compound, space group, case, functional, remark, result, measured
Na2PdH2, I4/mmm, r2SCAN structure, LAK, -, "ρλ along the a axis at constant λ 86.8 ×10⁻¹⁶ Ω m²; (ρ₀λ)_c, constant mean free path 768 ×10⁻¹⁶ Ω m²; ρλ product (constant mean free path, from the direction-averaged conductivity) 123 ×10⁻¹⁶ Ω m²", -
Si substituting for Ni at the (111) twin boundary in MnP-type NiSi, -, one antisite atom per 1.14 nm², RPBE, not checked against measurements; the cut leaves faces that lie above the crystal's plain ones, "Rice-Wang Δ(2γ_int) per antisite atom, negative if embrittling, for the as-cleaved site of the antisite atom -0.66 eV", -
a-Al₂O₃ with a surface OH coverage of 7.2 per nm², -, "H2 adsorbed on a full inhibitor layer of HCOOH (bound by HCOOH + OH* → CHO2* + H2O; 4.5 per nm²), 1.11 nm² cell", transition-state theory on optB88-vdW//r²SCAN+rVV10, r2SCAN+rVV10 missed its lab check on layers' densities and losses; one patch of a glass that a learned potential made; the slab has a lower form, "150 °C rate constant for desorption as the intact molecule, as log10(k/s⁻¹) 12.5; 250 °C rate constant for desorption as the intact molecule, as log10(k/s⁻¹) 12.6; 350 °C rate constant for desorption as the intact molecule, as log10(k/s⁻¹) 12.7; 450 °C rate constant for desorption as the intact molecule, as log10(k/s⁻¹) 12.7", -
benzaldehyde adsorbed on β-Si3N4(0001) with 6.0 F and 6.0 NH per nm², -, "coverage 0.67 per nm², intact", RPBE-D3//r²SCAN+rVV10, not checked against measurements, "energy of adsorption, negative when adsorption is favorable -0.55 eV", -
"N₂O adsorbed on H-terminated Si(111), with one H on each top Si atom", -, "coverage 0.87 per nm², intact", r²SCAN+rVV10, "at best metastable, as a reacted form is lower in r2SCAN+rVV10", "Q_Bader(adsorbate), net -0.02 e; adsorbate-induced shift of the vacuum level -0.01 eV", -
monoclinic gallium sesquioxide, -, "gallium-site nickel, octahedral Ga site, charge -1, 2 unpaired electrons, no free-carrier scattering, 1e20 defects/cm³, averaged over directions", HSE06 (partly with r²SCAN force constants) + T-matrix and Boltzmann transport, the same calculation in r2SCAN missed its lab check on dopants that give free carriers; the defect's scattering is probably a little low; leaves out scattering by the defect's spin or reorientation, lattice thermal conductivity at 300 K with defect scattering from force-constant changes only 15.9 W/(m K), -
an adlayer of CH3 on Al/Co-terminated CoAl(110), -, 0.91 nm² cell, RPBE//rev-vdW-DF2, "not checked against measurements; a forced packing, past saturation", "average E_ads at 13.2 adsorbates/nm², negative for exothermic adsorption -0.41 eV", -
"substrate-free ZrO₂ film with a thickness of 6 cation layers, cut parallel to the (001) plane of the polar Pca21 crystal", -, "polar axis c, with 3 H2O taken up on each face per 27 Å² cell, faces named by its polarization as cut", LDA on r²SCAN+rVV10 geometries, "not checked against measurements; the film left that phase as it relaxed, and what it became depends on the search; some molecules are loosely bound and turn easily; sensitive to the arrangement of H", vacuum level of the positively polarized surface relative to the negatively polarized surface 0.85 eV, -
cadmium(II) telluride, -, "cadmium-site zinc, neutral, 1e20 defects/cm³", HSE06 (partly with r²SCAN force constants) + T-matrix and Boltzmann transport, the same calculation in r2SCAN missed its lab check; a lower structure may have been missed; this charge state may not be the stable one, lattice thermal conductivity at 300 K with defect scattering from the mass difference only 6.39 W/(m K); lattice thermal conductivity at 300 K with defect scattering from force-constant changes only 6.37 W/(m K), -
a-InGaZnO₄ at a low density of 5.24 g/cm³, -, "Ga atom (bonded to 4 O; 3.92 Å from the defect) at an O vacancy holding one H (charge +1; as H on metal; the missing O was bonded to 2 In and 2 Zn; nearest metals In at 2.0 Å, Zn at 2.2 Å, In at 2.2 Å, Zn at 2.3 Å and Ga at 3.4 Å)", r²SCAN, such values missed their lab check; a learned potential made the glass, nuclear quadrupole coupling constant C_Q of ⁷¹Ga 19.0 MHz; electric field gradient asymmetry parameter 0.70, -
tantalum heminitride, P3̄m1, -, RPBE, -, a-axis lattice constant 3.1148 angstrom; c lattice constant 4.909 angstrom, "a = 3.048, c = 4.918 Å (Mo2C type, pseudohexagonal)"
bond-breaking step that turns adsorbed CH₃CHO into adsorbed CH₃CO plus hydrogen adatom on Co/Si-terminated CoSi₂(110), -, -, rev-vdW-DF2, -, "C-H separation at the saddle point for the dissociating bond 1.60 angstrom; imaginary frequency of the transition state (magnitude, rigid slab) 569 1/cm; net charge on the adsorbate at the saddle point (Bader partitioning) -1.29 e; zero-point energy contribution to the forward activation barrier -0.19 eV", -
Al(CH₃)₂Cl adsorbed on the Mo(111) surface, -, -, optB88-vdW//rev-vdW-DF2, the same calculation in rev-vdW-DF2 missed its lab check on binding energies, adsorption free energy in the harmonic approximation at 200 °C and 10 Pa -1.72 eV; adsorption free energy in the harmonic approximation at 300 °C and 10 Pa -1.42 eV; adsorption free energy in the harmonic approximation at 400 °C and 10 Pa -1.14 eV, -
rutile TiO₂ with 2 Ti replaced by La and 1 oxygen vacancy in a supercell of 8 formula units, -, "lowest arrangement found, (110) film clamped to the lattice of SnO2, space group P1, the ideal rutile cell's axes a ≤ b", PBEsol, the same calculation in PBEsol on the r2SCAN+rVV10 structure missed its lab check; the rutile cell is probably only metastable; the rutile cell is partly reconstructed; for one orientation of the dopants, optical dielectric constant along the a axis 4.77; optical dielectric constant along the b axis 4.88; optical dielectric constant along the c axis 5.12, -
elemental tantalum, Im3̄m, "vacancy-assisted cobalt migration, on Ta's site, paired with a vacancy of Ta", RPBE on r²SCAN geometries, the same calculation in r2SCAN missed its lab check on differences between solutes, activation energy of diffusion with equilibrium vacancies 4.02 eV; Q at fixed vacancy concentration 1.07 eV, -
amorphous In-Ga-Zn oxide (In:Ga:Zn = 4:2:3), -, "O atom (bonded to 2 In and 2 Zn; 3.32 Å from the defect) at an O vacancy holding one H (charge -1; as H on metal; the missing O was bonded to 1 In, 1 Ga and 1 Zn; nearest metals Ga at 1.4 Å, In at 1.8 Å, Zn at 2.2 Å, In at 3.2 Å and Zn at 3.3 Å)", LAK on r²SCAN geometries, "such values missed their lab check; a learned potential made the glass; it may ionize in a larger cell; metals trap two of the electrons, and in HSE06 such forms are almost never as stable as charge +1", ¹⁷O C_Q 2.06 MHz, -